Simulation summary

Compound  Symmetry  System  Functional  Remark  Result
TiPt3 (100)  I4/mmm  slab thickness = 9.7 Å  MEAM (force field)  -  surface energy 2.83 J m-2
Ti6C2O (001)  P42/mnm  slab thickness = 18.3 Å  HSE06 hybrid DFT  doubtful: it includes the strain energy of another functional's geometry  surface energy 3.37 J m-2
Pd5Zn4Al (110)  P4/mmm  slab thickness = 6.6 Å  r2SCAN meta-GGA  -  surface energy 1.32 J m-2
MoCo2Al  P4/mmm  (110) surface, 7.6 Å film  r2SCAN meta-GGA  -  calculated band gap 0.00 eV
Rb2CoF4 (001)  I4/mmm  slab thickness = 6.8 Å  PBEsol+DMFT  -  long-time d-shell moment in the paramagnet (maximum over sites) 2.929 Bohr magnetons; instantaneous d-shell moment (maximum over sites) 2.941 Bohr magnetons
Ga4As3Sb  I-42m  neutral Sb vacancy, 40-atom cell  r2SCAN meta-GGA  -  total magnetization of the cell 1 Bohr magnetons; largest atomic spin magnetic moment 0.069 Bohr magnetons
ordered W0.5Mo0.5SSe0.5Te0.5  P3m1  neutral vacant tellurium site (site 2 of 2), vs. pure elements, 36 atoms/cell  vdW-DF2  doubtful: it includes the strain energy of another functional's geometry  formation enthalpy -0.46 eV
Fr2NaTlF6  Fm-3m  neutral vacant thallium site, 40-atom supercell  r2SCAN meta-GGA  -  total magnetization of the cell 3 Bohr magnetons
Sc3PdNi2 (110)  P4/mmm  slab thickness = 9.0 Å  WC  doubtful: it includes the strain energy of another functional's geometry  surface energy 1.55 J m-2
BaCuGa2 (001)  Cmcm  slab thickness = 3.5 Å  r²SCAN+D3(BJ)-ATM  -  work function 3.71 eV
ordered BaSe0.25Te0.75  Cmmm  -  LAK  doubtful  average electron effective mass 0.41 mₑ
In9Sn2Bi  P4/mmm  neutral vacant indium site (site 1 of 4), 24-atom supercell  r2SCAN meta-GGA  -  density of electronic states g(E) within roughly 0.4 eV on either side of the Fermi level 0.519 states/eV per atom
Ti3Nb2Al2C3  R3m  zirconium replacing niobium (site 2 of 2), Zr doping level: 25%  r2SCAN meta-GGA  -  length of lattice vector a 3.106 angstrom; c-axis lattice parameter 49.09 angstrom; mean dopant–neighbour distance over the 3 closest atoms 2.260 angstrom; relative change in volume per atom 2.037 %
Cs2NaVF6  R-3m  -  TASK  -  largest atomic spin magnetic moment 2.001 Bohr magnetons
Na2CrO4  I-42m  neutral vacant chromium site, 28-atom supercell  GW (G0W0 from r²SCAN)  -  calculated max. energy gap near EF 5.528 eV; calculated HOMO-LUMO energy gap ΔEHL 5.528 eV
SnTe5  P2/m  -  DFT (PBEsol)  -  formation energy -0.07 eV/atom
ordered MgS0.75Te0.25  P-4m2  -  HLE16  -  median energy of optical excitations 7.470 eV
Sc6Zr2O (100)  C2/m  slab thickness = 5.8 Å  DFT (PBEsol)  -  work function 3.39 eV
La5Cu4Zn (110)  P4/mmm  slab thickness = 5.1 Å  HSE06 hybrid DFT  -  work function 2.64 eV
VRh3 (0001)  P63/mmc  slab thickness = 10.7 Å  r²SCAN+rVV10  -  work function 5.12 eV
FeCoTe4  P2/m  sheet, layer count 2  r2SCAN meta-GGA  -  total magnetic moment per atom 0.32 μB/atom
ScBiSb2Se6  Cm  sheet, layer count 2  rVV10  doubtful  EA 4.64 eV
Bi4Sb2Se4Te5  P1  phosphorus replacing antimony (next to 4 Se and 2 Te), sublattice concentration 1/4  HSE12  -  calculated max. energy gap near EF 0.818 eV; calculated HOMO-LUMO energy gap ΔEHL 0.818 eV
ordered Hf0.125Ti0.875N  Cmmm  neutral vacant titanium site (site 3 of 4), 32-atom supercell  SOGGA  -  density of electronic states g(E) within roughly 0.4 eV on either side of the Fermi level 0.365 states/eV per atom